Task: estimate the ωB97M-V/SMD//B3LYP-D4 with no outer waters result for the aqueous conversion of [CeO(C2H5NO2)(H2O)5]²⁺ (pentagonal bipyramidal, singlet, ligand bound by 1 carboxyl O, protonated at amine N) to [Ce(C2H5NO2)(OH)2(H2O)4]²⁺ (dodecahedral, singlet, ligand bound by 2 carboxyl O, protonated at amine N) (balanced by liquid water; ligand, in any protonation state: glycinate) (remark: not checked against measurements).
Answer: standard Gibbs free energy change at 25 °C 6.8 kJ mol⁻¹

Q: What does transition-state theory with Eckart tunneling on CCSD(T)//ωB97X-D3(BJ) give for the gas-phase ligand exchange BH2Br + SiH4 → BH3 + SiH3Br (remark: not checked against measurements; its basis overbinds saddles with such heavy atoms, so the barrier is probably too low)?
A: The log10 k_HPL at 100 °C (k in cm³/molecule/s) is -21.5, the log10 k_HPL at 200 °C (k in cm³/molecule/s) is -19.6, the log10 k_HPL at 300 °C (k in cm³/molecule/s) is -18.4 and the log10 k_HPL at 400 °C (k in cm³/molecule/s) is -17.5.

Q: What does DFT (r2SCAN) give for bulk diffusion of Ti in fcc Rh (remark: this method missed its lab check)?
A: The migration energy of the Ti–vacancy pair on Rh sites is 2.00 eV.

Task: estimate the r2SCAN+rVV10//rev-vdW-DF2 result for Si₃H₈* → SiH₃SiH₂* + SiH₃* on Co-precovered, Si-terminated CoSi₂(111) (5.4 Co/nm²) (surface cell area 1.12 nm²) (remark: the same calculation in rev-vdW-DF2 missed its lab check on clean surfaces' barriers; may include the slab's own magnetism; a pose with a barely broken bond is lower; an adsorbed state may be short-lived; it may split as it lands; the program warned about an electronic state; the path may rise further; only an estimate, as no saddle converged).
Answer: barrier height from the adsorbed reactant to the transition state 0.35 eV

Q: What does DFT (r2SCAN) give for the As_N-P_N complex in hexagonal gallium(III) nitride (charge 0, C1 symmetry, atom: the defect's P, with 4 Ga as neighbours)?
A: The largest wavenumber from the one-atom partial Hessian (rest of the lattice frozen) is 454 cm-1, the Einstein-oscillator wavenumber ν̃_E for one atom vibrating along its second-stiffest axis in an otherwise rigid lattice is 441 cm-1 and the single-atom vibrational frequency in the softest direction with all other atoms frozen is 428 cm-1.

Q: What does ωB97X-V give for the transition structure for gas-phase silyl-group transfer between MoBr₄ and SiH₂Cl₂ to form Mo(SiHCl₂)Br₃ and HBr (along the triplet reaction path)?
A: The length of the breaking Mo–Br bond is 2.68 Å, the Mayer bond index of the breaking Mo···Br bond is 0.70, the length of the breaking H–Si bond is 1.92 Å, the Mayer bond index of the breaking H···Si bond is 0.20, the forming Mo–Si bond length is 2.67 Å and the Mayer's bond order for the nascent molybdenum-silicon bond is 0.71.

Q: What does DFT (r2SCAN) give for an In atom (bonded to 6 O; 2.51 Å from the defect) at an O vacancy with one H 4.1 Å away (charge -1; as H on metal; the missing O was bonded to 2 In and 2 Zn; the metals nearest to the vacant site are Zn at 1.6 Å, In at 1.8 Å, In at 2.5 Å, In at 3.1 Å and Zn at 3.3 Å) in amorphous In-Zn mixed oxide with a molar In-to-Zn ratio of 1:1 (remark: such values missed their lab check, which had only other elements; a learned potential made the glass; metals trap two of the electrons, and in HSE06 such forms are almost never as stable as charge +1)?
A: The C_Q(¹¹⁵In) is 118 MHz and the η_Q is 0.31.

Q: What does HISS give for the B_Si-C_Si complex in beta-silicon nitride (spin-polarized, total moment 2 μB at charge state +1 and 1 μB at charge state 0, not the lowest-energy structure but a metastable one at charge state 0) (remark: from an extrapolated curve; such barriers missed their lab check, and real ones can be far lower)?
A: The classical hole trapping barrier from configuration-coordinate potential energy curves, defect charge 0 before capture is 0.01 eV.

Task: estimate the DD-PBE0 on HSE06 geometries result for Al on La's site next to F on O's site in hexagonal La2O3 (P-3m1) (charge 0, spin 1/2, on the O site with 6 La at a mean 2.73 Å, about C1 symmetry, nucleus: La with 7 O at 2.41 to 2.97 Å, 3.76 Å from the atom with the most spin) (remark: the cell is far too small for this state).
Answer: spin density integrated over the atom's Voronoi cell 0.112 electrons

Q: What does r2SCAN on HSE06 geometries give for Hf on Al's site next to Mg on Al's site in alpha-Al2O3 (R-3c) (charge -1, spin 1/2, about C3 symmetry, nucleus: O with 4 Al at 1.86 to 1.98 Å, 3.37 Å from the atom with the most spin, mean of 3 alike)?
A: The electric quadrupole interaction constant eQV_zz/h of O-17 is 2.21 MHz and the spin density integrated over the atom's Voronoi cell is 0.029 electrons.

Task: estimate the r2SCAN on HSE06 geometries result for the Ge_Y-Si_Y complex in bixbyite yttria (charge +1, spin 1/2, on the Y site with 6 O at a mean 2.28 Å and the Y site with 6 O at a mean 2.28 Å, about C1 symmetry, nucleus: O with 1 Ge at 1.85 Å and 3 Y at 2.36 to 2.48 Å, 1.85 Å from the atom with the most spin) (remark: this charge is never the stable one; in a test radical the isotropic part was over 25% off the all-electron value).
Answer: a_iso(¹⁷O) -29.9 MHz and A_dip(¹⁷O) (A∥ = A_iso + 2A_dip) -9.11 MHz

Task: estimate the CCSD(T)//ωB97X-D3(BJ) result for gaseous ZnCl2(OMe2) (name: dichloro(dimethyl ether)zinc) (remark: not checked against measurements).
Answer: IP_vert 10.84 eV, IP_ad 10.14 eV, adiabatic EA (anion relaxes to weakly associated fragments) 0.48 eV and VDE (anion optimizes to a loose complex of fragments) 2.56 eV

Q: What does DD-PBE0 on HSE06 geometries give for the C_O-Cl_O complex in baddeleyite (zirconium dioxide) (charge 0, spin 1/2, on the O site with 4 Zr at a mean 2.21 Å and the O site with 3 Zr at a mean 2.09 Å, about C1 symmetry, nucleus: O with 3 Zr at 2.04 to 2.18 Å, 4.27 Å from the atom with the most spin) (remark: this charge is never the stable one)?
A: The a_iso(¹⁷O) is -4.43 MHz, the A_dip(¹⁷O) (A∥ = A_iso + 2A_dip) is -2.28 MHz and the spin density integrated over the atom's Voronoi cell is 0.013 electrons.

Q: What does r2SCAN-D4//ωB97X-D3(BJ) give for the gas-phase formation of SiH₂F₂ and HI from SiH₂FI and HF by protonolysis (remark: the same calculation in ωB97M-V missed its lab check on activation energies)?
A: The activation enthalpy at 298 K relative to the separated reactants on the singlet surface is 70.2 kJ mol⁻¹.

Q: What does DFT (r2SCAN) give for N_O near the a-Al₂O₃/a-InGaZnO₄ interface (0.4 Å into the amorphous Al2O3 from interface 2, at a site bonded to 2 Al + 2 In, Fermi level at the VBM of amorphous InGaZnO4, against N2 molecules and O2 molecules) (remark: one site in one model; includes a wider rearrangement of the stack; not converged with the cell's size; not checked against measurements)?
A: The E_form(q = +3) is 2.37 eV.

Task: estimate the r2SCAN+rVV10 result for the reaction S-S + NH3 → S-NH2 + H-S of one molecule with one S-S bond in vitreous GeS₂ (at one 2.06 Å bond picked as typical, with the attacked S bonded to 1 S and 1 Ge, and the leaving S to 1 S and 1 Ge at an angle of 94° to the bond, at the transition state) (remark: a learned potential made the glass; the highest of 2 saddles).
Answer: Bader charge on the attacked S atom 0.04 e, Bader charge on the leaving S atom -0.77 e, AIM charge on the nitrogen atom from the reactant molecule -1.17 e and transferred-H Bader charge 0.50 e

Q: What does r2SCAN with HSE06 band edges + a polaron self-interaction correction give for the Gd_Al defect in rhombohedral LAO (#167) (remark: r2SCAN misplaces the host's 4f levels; the host's gap may be too narrow)?
A: The transition level ε(+1/0) measured from the VBM is 0.72 eV and the transition level ε(+1/0) measured down from the CBM is 4.60 eV.

Task: estimate the HSE06-D3(BJ)//r2SCAN+rVV10 result for the ligand transfer F* + BF2Cl → Cl* + BF3, which hands Cl to a top La atom (originally bonded to 9 F) on LaF₃(0001) surface (1.33 nm² surface cell) (remark: not checked against measurements).
Answer: energy of the most stable bound configuration located relative to reactants at infinite separation -2.15 eV and energy of the separated products relative to the most strongly bound state found 1.25 eV

Q: What does PBEsol on r2SCAN geometries give for vacancy-assisted K migration in tantalum mononitride (#189) (substitutional on the Ta site, paired with V_Ta) (remark: the same calculation in r2SCAN missed its lab check; may not be converged with the cell's size)?
A: The Q at fixed vacancy concentration is 4.48 eV.

Task: estimate the DFT (r2SCAN) result for an O atom (neighbours Ga at 1.83 Å (which has 4 O), Zn at 1.94 Å (4 O), In at 2.11 Å (5 O); 3.02 Å from the defect) at an O vacancy (charge +2; the missing O was bonded to 1 In, 2 Ga and 1 Zn; nearest metals Ga at 2.1 Å, Ga at 2.3 Å, In at 2.7 Å, Ga at 3.0 Å and Zn at 3.0 Å) in amorphous phase of In-Ga-Zn-O with 2:1:1 cation stoichiometry (remark: not checked against measurements; a learned potential made the glass; includes a lasting rearrangement of the glass; without the cell's charged background, about 0.2 eV higher per unit of positive charge; with the core hole its sign may differ).
Answer: initial-state ΔBE(O 1s) vs. the O mean in the defect-free film 0.16 eV and initial-state O 1s core-level binding energy shift relative to the same atom in the defect-free structure 0.43 eV

Task: estimate the PBEsol ΔSCF on r2SCAN+rVV10 geometries result for an O atom (bonded to P, and to 2 Mo of the surface) of intact adsorbed BuPO3H2 on bare (110)-oriented molybdenum surface (surface coverage 0.65 nm⁻²) (remark: not checked against measurements).
Answer: core-level O 1s binding-energy shift (relative to O bonded to P in gaseous BuPO3H2, after adding the adsorbate-free surface's work function) 0.37 eV

Q: What does HSE06 on r2SCAN geometries give for Sb_Zn-doped MgZnO₂ (Pmc21) at 6.25% site fraction, 1.3×10²¹ Sb/cm³ (ordered alloy, periodic neutral dopants, undoped r2SCAN lattice parameters, site sym. m, w/o SOC) (remark: not checked against measurements; another form is close in energy, and other methods may prefer it; the Fermi level is uncertain)?
A: The height of the Fermi level above the conduction band bottom is 0.724 eV.

Task: estimate the r2SCAN on HSE06 geometries result for vanadium at the Si position in 3C-silicon carbide (3C polytype, charge 0, spin 1/2, about D2d symmetry, nucleus: C with 4 Si at 1.88 to 1.89 Å, 4.76 Å from the atom with the most spin, mean of 8 alike).
Answer: spin density integrated over the atom's Voronoi cell 0.001 electrons

Task: estimate the binary-encounter-Bethe (BEB) theory on G0W0 levels//ωB97X-D3(BJ) result for gaseous BCl2(NEtMe) (name: dichloro(ethylmethylamino)borane) (remark: not checked against measurements).
Answer: 70 eV total electron ionisation (EI) cross-section 19.4 Å², 100 eV total electron ionisation (EI) cross-section 18.8 Å², 200 eV total electron ionisation (EI) cross-section 14.7 Å², 500 eV total electron ionisation (EI) cross-section 8.53 Å² and 1000 eV total electron ionisation (EI) cross-section 5.14 Å²